rev-vdW-DF2//r²SCAN+rVV10 run on H-covered AlN(0001) surface with (2×2) periodicity and N adatoms, reaction Al(CH3)3(g) + H* → Al(CH3)2* + CH4(g) (exchange with a surface group; the molecule's C atom bonds to the surface group's H atom, and the rest of the molecule stays on the surface) at a surface N adatom, 1.00 nm² surface cell (remark: not checked against measurements) finished: adsorption energy before reaction (negative if bound) = -1.55 eV, reaction energy (from the separated reactants to the separated products) = -1.27 eV, reaction energy (from the separated reactants to the adsorbed products, before desorption) = -1.44 eV, desorption energy of the gaseous product = 0.18 eV
RPBE//r²SCAN+rVV10 run on bare RuAl(110) surface, etch step NF3(g) → F (on 1 Ru) + NF2 (on 1 Ru) (NF3 breaking its N-F bond), 1.00 nm² surface cell (remark: not checked against measurements; its electronic state is in doubt; r2SCAN+rVV10's magnetism here may be an artefact) finished: adsorption energy before reaction (negative if bound) = -0.02 eV, reaction energy (from the separated reactants to the product) = -1.91 eV
rev-vdW-DF2//r²SCAN+rVV10 run on noncrystalline SiO₂ surface with 4.1 OH per 100 Å², etch step (*O)3SiF + PF3(g) → (*O)2SiF2 + *OPF2 (PF3 breaking the Si-O back bond), fourfold-coordinated Si, initially 1.58 Å from F and 1.60/1.61/1.63 Å from its O neighbors, 1.63 Å bond dissociates, 1.45 nm² simulation cell (remark: not checked against measurements; one patch of a glass that a learned potential made; one site of one small amorphous model; the reference surface relaxed to a lower form; the surface is metastable, as it has a lower form) finished: adsorption energy before reaction (negative if bound) = -0.37 eV, reaction energy (from the separated reactants to the product) = -1.18 eV
rev-vdW-DF2//r²SCAN+rVV10 run on clean Ge(001)-2×1, strained by −1.5% in its plane, reaction SiH2Cl2(g) → SiHCl2* + H* (dissociative adsorption) at the two atoms of one dimer (bare Ge and bare Ge), 2.48 nm² cell (remark: not checked against measurements) finished: adsorption energy before reaction (negative if bound) = -0.38 eV, reaction energy (from the separated reactants to the product) = -1.31 eV
rev-vdW-DF2//r²SCAN+rVV10 run on otherwise H-terminated 4H-SiC(0001) with bilayer steps, reaction SiH2Cl2(g) → SiH2Cl* + Cl* (dissociative adsorption; SiH2Cl goes to the C atom and Cl to the Si atom) at an atom of a step's edge and a top atom bonded to it (bare C and bare Si), 2.62 nm² surface cell (remark: not checked against measurements) finished: adsorption energy before reaction (negative if bound) = -0.42 eV, reaction energy (from the separated reactants to the product) = -2.62 eV
rev-vdW-DF2//r²SCAN+rVV10 run on H-covered Si(110) surface, apart from the reacting sites, reaction Ge2H6(g) → Ge2H5* + H* (dissociative adsorption) at two bonded surface atoms (bare Si and bare Si), 1.25 nm² surface cell (remark: not checked against measurements) finished: adsorption energy before reaction (negative if bound) = -0.52 eV, reaction energy (from the separated reactants to the product, at the best site found) = -2.42 eV
RPBE//r²SCAN+rVV10 run on hydroxylated anatase TiO₂(001), with 4.7 terminal OH per nm², etch step HF(g) → F (on 1 Ti) + H (on 1 O) (HF splitting its H-F bond, starting over Ti and O), 1.28 nm² surface cell (remark: not checked against measurements) finished: adsorption energy before reaction (negative if bound) = -0.03 eV, reaction energy (from the separated reactants to the product) = 0.00 eV
rev-vdW-DF2//r²SCAN+rVV10 run on H-covered Si(001)-2×1 with rebonded SB steps, reaction Cl(g) + H* → HCl(g) (abstraction by a radical) at a surface Si atom that is rebonded to a step, 4.73 nm² surface cell (remark: not checked against measurements; an electron probably moves on adsorption; the surface has already gained unpaired spins) finished: adsorption energy before reaction (negative if bound) = -1.94 eV
HSE06-D3(BJ)//r²SCAN+rVV10 run on 2×1-reconstructed clean Si(001), reaction SiH3Cl(g) → SiH2Cl* + H* (dissociative adsorption; SiH2Cl goes to the Ge atom and H to the Si atom) at the two atoms of one dimer (bare Si and bare Ge), 2.36 nm² surface cell (remark: not checked against measurements) finished: adsorption energy before reaction (negative if bound) = -0.59 eV, reaction energy (from the separated reactants to the product) = -2.13 eV
r²SCAN+rVV10 run on hydroxylated β-Ga₂O₃(010) with a terminal-OH coverage of 5.8 per nm² and a bridging-OH coverage of 5.8 per nm², reaction O-H* + ZrCl4 → O-ZrCl3* + HCl (first ligand exchange), 1.37 nm² surface cell (remark: not checked against measurements) finished: adsorption energy before reaction (negative if bound) = -2.45 eV, reaction energy (from the separated reactants to the separated products, at the best site found) = -1.93 eV
ωB97M-V//r²SCAN+rVV10 run on hydroxylated monoclinic HfO₂(001) surface with a bridging OH density of 7.6 nm⁻², reaction O-H* + ZrCp(NMe2)3 → O-Zr(C5H5)(NMe2)2* + HNMe2 (first ligand exchange), 1.06 nm² surface cell (remark: not checked against measurements) finished: adsorption energy before reaction (negative if bound) = -1.55 eV, reaction energy (from the separated reactants to the separated products) = -2.26 eV, reaction energy (from the separated reactants to the separated products, at the best site found) = -2.82 eV, reaction energy (from the separated reactants to the adsorbed products, before desorption) = -1.87 eV
HSE06-D3(BJ)//r²SCAN+rVV10 run on α-AlF₃(011̄2) with one extra AlF₃ formula unit, ligand transfer F* + Si(CH3)4 → CH3* + SiF(CH3)3, which hands CH3 to the added Al atom (originally bonded to 5 F), 1.92 nm² surface cell (remark: not checked against measurements) finished: adsorption energy before reaction (negative if bound) = -0.88 eV, reaction energy (from the separated reactants to the adsorbed products, before desorption) = -1.01 eV, reaction energy (from the separated reactants to the separated products, in the surface's lowest form found) = 0.16 eV
RPBE//r²SCAN+rVV10 run on a-Si₃N₄ with 4.3 NH₂/nm² and 4.3 NH/nm², etch step (*N)2(*NH)Si(NH2) + HF(g) → (*N)2SiF(NH2)···*NH2 (HF adding across the Si-N back bond (to *NH), with a neighbouring group of the surface as the proton's relay), at the Si that starts bonded to N at 1.71, N at 1.71, N at 1.81 and N at 1.85 Å, 1.16 nm² cell (remark: not checked against measurements; one patch of a glass that a learned potential made; one site of one small amorphous model; the surface is metastable, as it has a lower form) finished: adsorption energy before reaction (negative if bound) = -0.52 eV
RPBE//r²SCAN+rVV10 run on bare Al(111), etch step CCl4(g) → CCl3 (near the surface, with no covalent bond to it) + Cl (on 1 Al) (CCl4 breaking its C-Cl bond), 1.10 nm² cell (remark: not checked against measurements) finished: adsorption energy before reaction (negative if bound) = 0.17 eV
r²SCAN+rVV10 run on bare amorphous InGaZnO4, etch step HCl(g) → Cl (on 2 Zn) + H (on 1 O) (HCl splitting its H-Cl bond, starting over Ga and O), 1.16 nm² cell (remark: not checked against measurements; one patch of a glass that a learned potential made) finished: adsorption energy before reaction (negative if bound) = -0.53 eV, reaction energy (from the separated reactants to the product) = -2.61 eV
HSE06-D3(BJ)//r²SCAN+rVV10 run on clean GaAs(001)(2×4)-β2, reaction PH3(g) → PH2* + H* (dissociative adsorption; PH2 goes to the Ga atom and H to the As atom) at a threefold atom at the trench's edge and the dimer atom that it bears (bare Ga and bare As), 2.55 nm² surface cell (remark: not checked against measurements) finished: adsorption energy before reaction (negative if bound) = -0.97 eV, reaction energy (from the separated reactants to the product) = -0.94 eV
RPBE//r²SCAN+rVV10 run on hydroxylated α-Al₂O₃(0001) with 15.3 bridging OH/nm², reaction O-H* + CoCp2 → O-Co(C5H5)* + CpH (first ligand exchange), 1.37 nm² surface cell (remark: not checked against measurements) finished: adsorption energy before reaction (negative if bound) = 0.22 eV, reaction energy (from the separated reactants to the adsorbed products, before desorption) = 2.77 eV